Simulation summary

r²SCAN on r²SCAN+rVV10 geometries predicts that a substrate-free ZrO₂ film with a thickness of 5 cation layers, cut parallel to the (111) plane of the polar Pca21 crystal (polar axis c, with 1 × (O replaced by 2 Cl) on each face per 46 Å² cell) (remark: not checked against measurements) has an energy of the crystal that it was cut from relative to the bulk monoclinic (P21/c) phase of 50.0 meV per cation.
r²SCAN+rVV10 predicts that a freestanding (111)-oriented nonpolar Pbcn HfO₂ thin film with a thickness of 4 cation layers (indexed on a 4.9 × 5.7 × 5.2 Å cell, bare) (remark: not checked against measurements) has an energy of the crystal that it was cut from relative to the bulk monoclinic (P21/c) phase of 120.4 meV per cation.
HSE06 on r²SCAN+rVV10 geometries gives a free-standing (101) slab of tetragonal (P42/nmc) Hf₀.₅Zr₀.₅O₂ with 3 cation layers (indexed on a 3.6 × 3.6 × 5.2 Å cell, Hf and Zr in alternate planes, with 4 × (O replaced by 2 F) on each face per 45 Å² cell) (remark: not checked against measurements) an energy of the crystal that it was cut from relative to the bulk monoclinic (P21/c) phase of 124.8 meV per cation.